Simulation summary

| formula | space group | system | functional | remark | result |
|---|---|---|---|---|---|
| In₂O₃(111) (bixbyite, hydroxylated, bridging OH: 3.4 nm⁻²) | - | Si atom (in C4H12NSi; bonded to 2 H and N, and to O of the surface) of the adsorbed product of the step O-H* + SiH2(NEt2)2 → O-SiH2(NEt2)* + HNEt2, coverage 0.56 × 10¹⁴ cm⁻² | r²SCAN on r²SCAN+rVV10 geometries | the product may have lower forms | ground-state QTAIM charge of Si 2.89 e; net Bader charge of the core-ionized silicon atom, core-hole charge included 2.47 e; screening electrons gained by the adsorbate with the core hole (Bader count, which overstates charge transfer) 0.36 |
| alpha-germanium | - | substitutional indium complexed with substitutional indium (InGe–InGe), total spin moment of 1 μB in the -1 charge state and 0 μB in the -2 charge state | r2SCAN | the pair isn't bound at some charges; one charge would lose its carrier to a band; the carrier changes its orbital on the way; such barriers missed their lab check, and real ones can be far lower | classical barrier to electron trapping by the defect in charge state -1, from configuration-coordinate curves 0.03 eV; ΔEb for e⁻ capture (Marcus), initial charge state -1 0.03 eV; non-radiative hole-capture barrier by Marcus theory, starting from charge state -2 0.24 eV |
| otherwise clean Si(001)-2×1 | - | band of the Si-H stretch of SiH bonded to Ge and two Si (one mode per cell) at the reacting site after the step SiH2* → SiH* + H* (bridging neighbouring atoms of two dimers in one row (Ge and Ge)), 2.4 nm² cell | PBEsol | the product may have lower forms | mean length of the bonds involved in the stretch 1.507 Å |
| wurtzite aluminum nitride | P6₃mc, No. 186 | hafnium incorporated on the aluminum sublattice complexed with sulfur incorporated on the nitrogen sublattice (HfAl–SN), charge +1, spin 1/2, about Cs symmetry, nucleus: Al with 4 N at 1.86 to 1.90 Å, 3.23 Å from the atom with the most spin, mean of 2 alike | r²SCAN on HSE06 geometries | the isotropic part lacks core polarization | isotropic component of the aluminum-27 hyperfine interaction 4.30 MHz; ²⁷Al dipolar hyperfine coupling b (A∥ = a_iso + 2b) 0.79 MHz |
| Ge dangling bond back-bonded to three O atoms near the GeO₂/Ge(110) interface | - | 2.0 Å into the amorphous GeO2 from interface 2, total charge 0, reaction: Ge• + H2 → Ge-H + H | RPBE | one path at one site in one model; an end point may not be fully relaxed; not checked against measurements | forward activation energy 1.53 eV |
| ZrF₄(100) in the β phase | - | ligand transfer F* + Ga(CH3)3 → CH3* + GaF(CH3)2, which hands CH3 to a top Zr atom (originally bonded to 6 F), periodic surface cell, 1.54 nm² in area | HSE06-D3(BJ)//r²SCAN+rVV10 | r2SCAN+rVV10 missed its lab check on barriers; a higher saddle may lie on the way; a lower path may exist; a more strongly bound state lies off this path | overall activation energy with desorption included, taken as the largest climb from any state to a later one 1.88 eV |
| TaN (tantalum nitride) | P6̄m2, No. 187 | Au impurity, chemical potentials bounded by the elemental phases or spontaneous vacancy formation, competing compounds not considered | r2SCAN | not checked against measurements | activation energy for interstitial diffusion at equilibrium under Ta-rich conditions, referenced to the most stable site 10.96 eV; activation energy for interstitial diffusion at equilibrium under N-rich conditions, referenced to the most stable site 13.62 eV |
| 3C-SiC(001)-2×1 with H on all other surface sites | - | reaction SiH2Cl* + H* → SiH2* + HCl(g) (elimination from an adsorbed fragment; the group's Cl leaves with the other site's H, and its Si atom bonds to that site) at the two atoms of one dimer (Si-SiH2Cl and Si-H), slab model with a 1.52 nm² lateral cell | r²SCAN+rVV10 | other bonds change too | E_ZPE(TS) − E_ZPE(initial state) -0.16 eV; zero-point correction to ΔE_rxn, to the separated products -0.12 eV |
| reaction Hf(NH2)CpCl3* + H* → Hf(NH2)CpCl2* + HCl* on Hf/N-terminated HfN(100) | - | - | harmonic transition-state theory on optB88-vdW//rev-vdW-DF2 | the same calculation in rev-vdW-DF2 missed its lab check on barriers; a reactant or product has no intact minimum | common logarithm of the rate constant of the forward reaction in s⁻¹ per site, at 200 °C and unit coverages -24.4; common logarithm of the rate constant of the forward reaction in s⁻¹ per site, at 300 °C and unit coverages -17.9; common logarithm of the rate constant of the forward reaction in s⁻¹ per site, at 400 °C and unit coverages -13.2 |
| α-alumina | R3̄c, No. 167 | lanthanum incorporated on the aluminum sublattice complexed with lanthanum incorporated on the aluminum sublattice (LaAl–LaAl), lowest formation energy configuration for each q | HSE06 | the supercell may bias an open shell's anisotropy; not checked against measurements | P_min (q = -1, EF at VBM), lowest principal value of the elastic dipole tensor Pij (P > 0 for expansion) 38.0 eV; intermediate principal value of the elastic dipole tensor (positive = expansive) for charge state -1, Fermi level at the VBM 73.2 eV; P_max(q = -1, EF = E_VBM), largest eigenvalue of the elastic dipole tensor (positive = expansion) 77.7 eV |
| O vacancy with added H near the amorphous ZrO₂/amorphous Al₂O₃ interface | - | within non-crystalline ZrO₂, 0.6 Å from interface no. 1 | HSE06 | one site in one model; the passivant doesn't stay bonded at the defect; its depth differs with its charge | spin-only total magnetic moment of the supercell, charge state +2 1 μ_B; nearest-neighbour distance of the H atom (H–O), q = +2 0.968 Å; intrinsic atomic orbital (IAO) partial charge of H in charge state +2 0.35 e; largest Hirshfeld-projected spin on any one atom, an Zr atom, charge state +2 0.56 μ_B |
| β-Si3N4 | P63/m | B on Si's site next to Hf on Si's site, charge 0, spin 1/2, about Cs symmetry, nucleus: N with 1 B at 1.59 Å, 1 Si at 1.76 Å and 1 Hf at 2.04 Å, with the most spin | HSE06 | - | net p-electron spin within the atom's projector augmented-wave sphere 0.470 electrons |
| V₂AlC (vanadium aluminum carbide) | P6₃/mmc, No. 194 | rhodium diffusion by exchange with a vacancy, substitutional on the Al site, paired with V_Al | PBEsol on r²SCAN geometries | not checked against measurements | solute–vacancy binding energy (positive = attractive) -0.07 eV |
| amorphous InGaZnO₄ network | - | reaction Ga-O + CH3OH → Ga-OCH3 + H-O of one molecule with one Ga-O bond, one bond selected for low ETS, r = 1.84 Å, CN(attacked Ga) = 4 O, CN(leaving O) = 3 Ga, θ(Ga–O–Ga) = 114° and 152° relative to the bond | PBE0-D3(BJ) on r²SCAN+rVV10 geometries | barely checked against measurements; a learned potential made the glass; other bonds change too; probably about 0.2 eV too low, to judge by coupled cluster on molecules; the search is unsure in glasses with a metal; the attacked bond doesn't fully break; a higher saddle may lie on the way | E(TS) − E(free molecule) − E(empty glass) 0.94 eV |
| zinc blende Si₀.₅Ge₀.₅ | - | fluorine in an interstitial position complexed with oxygen in an interstitial position (Fᵢ–Oᵢ), an ordered alloy, charge 0, spin 1/2, about Cs symmetry, nucleus: Si with 4 Ge at 2.39 to 2.43 Å and 1 F at 2.70 Å, 6.13 Å from the atom with the most spin, mean of 2 alike | PBEsol on HSE06 geometries | this charge is never the stable one; sensitive to the k-mesh; the isotropic part lacks core polarization | Fermi-contact hyperfine coupling a for silicon-29 -6.28 MHz; axial component b of the ²⁹Si hyperfine tensor (A∥ = a + 2b) -2.91 MHz |
| amorphous Ta₂O₅ with 4.7×10¹⁴ OH/cm² | - | reaction O-H* + Zr(NEtMe)4 → O-Zr(NEtMe)3* + HNEtMe (first ligand exchange), slab model with a 1.27 nm² lateral cell | RPBE//r²SCAN+rVV10 | r2SCAN+rVV10 missed its lab check on barriers; no saddle was found; one patch of a glass that a learned potential made; the path ends above the lowest product, and the step's own rise may be far lower | overall reaction barrier, maximum energy rise from any state to a subsequent state, including product desorption 0.00 eV |
| amorphous In-Ga-Zn oxide (In:Ga:Zn = 2:3:1) | - | In atom (bonded to 5 O; 3.42 Å from the defect) at an O vacancy holding two H (charge +2; as one H on metal and a hydroxyl; the missing O was bonded to 1 In and 2 Ga; nearest metals Ga at 1.9 Å, In at 2.1 Å, Ga at 2.5 Å, In at 3.1 Å and Ga at 3.5 Å) | LAK on r²SCAN geometries | such values missed their lab check, which had only other elements; a learned potential made the glass | C_Q(¹¹⁵In) 173 MHz |
| monocation [Bi(C₂H₃O₂)₂(H₂O)₅]⁺ in water solution | - | distorted dodecahedral, singlet, ligand bound by 3 carboxyl O; ligand, in any protonation state: acetate | B3LYP-D4/C-PCM with no outer waters | - | highest harmonic vibrational frequency 3831 cm⁻¹ |
| wurtzite gallium nitride | - | calcium incorporated on the gallium sublattice complexed with magnesium incorporated on the gallium sublattice (CaGa–MgGa), lowest formation energy configuration for each q | r2SCAN | the pair may not be bound; not checked against measurements | P_min (q = -2, EF at VBM), lowest principal value of the elastic dipole tensor Pij (P > 0 for expansion) 16.6 eV; intermediate principal value of the elastic dipole tensor (positive = expansive) for charge state -2, Fermi level at the VBM 17.8 eV; P_max(q = -2, EF = E_VBM), largest eigenvalue of the elastic dipole tensor (positive = expansion) 18.3 eV |
| Cd-doped GaAlAs₂ (P-4m2, 3.12% of Al sites substituted, 3.4×10²⁰ cm⁻³) | - | ordered-alloy model without spin-orbit coupling, periodic arrangement of neutral dopant atoms, undoped bulk r2SCAN cell dimensions | r2SCAN | the same calculation in HSE06 missed its lab check | calculated change in Eg on adding as many holes to the undoped host in jellium 0.007 eV; shift of the absorption edge to higher energy in the dopant-free host with the same number of holes in jellium 0.173 eV; Drude effective mass of the pure host with as many valence-band holes on a homogeneous negative background 0.469 m_e; ħω_p (unscreened, undoped host with jellium background, equal hole density) 1.00 eV |
| near-interface V_Ge in a SiO₂/Si₀.₅Ge₀.₅(001) stack (Si₀.₅Ge₀.₅ strained to the Si lattice) | - | 9.1 Å into Si₀.₅Ge₀.₅ from interface no. 2, site having 2 Ge and 2 Si atoms as bonding partners | r2SCAN | one site in one model; one charge is only metastable; a nearby site is lower; a lower state of another sort isn't counted; not converged with the cell's size; the same calculation in HSE06 missed its lab check | thermodynamic charge-state transition energy (-2/-3) from the valence band top of Si₀.₅Ge₀.₅ 0.77 eV |
| a-InGaO (In:Ga = 1:2) | - | O atom (bonded to 1 In and 1 Ga at 1.81 to 2.07 Å), pristine structure from quench run 4 | HSE06 on r²SCAN geometries | such values missed their lab check; a learned potential made the glass | ¹⁷O C_Q -6.07 MHz |
| cubic yttrium oxide | Ia3̄, No. 206 | bismuth incorporated on the yttrium sublattice (BiY), 6-fold O-coordinated Y site, mean distance 2.28 Å, total magnetic moment 1 μB for q = -3 and 0 μB for q = -4 | r2SCAN | one charge is never the lowest (negative U); it has rearranged away from the named sites; the same atoms are lower as another defect; the host also self-traps holes; such energies were too low in their lab check | vertical luminescence energy for valence-band hole capture, initial defect charge -4 3.48 eV |
| amorphous HfO₂/amorphous In₃GaZn₂O₈ heterostructure | - | O atom (bonded to 3 Hf at 2.00 to 2.22 Å; 2.8 Å from the defect's centre; 1.9 Å into the amorphous HfO2 from the interface) at an O vacancy (charge 0; 0.7 Å into the amorphous In3GaZn2O8 from the interface) in a stack | HSE06 ΔSCF | atoms' shifts narrowly missed their lab check; one small model of the interface | O 1s CLS vs. the same atom with the defect absent -0.02 eV |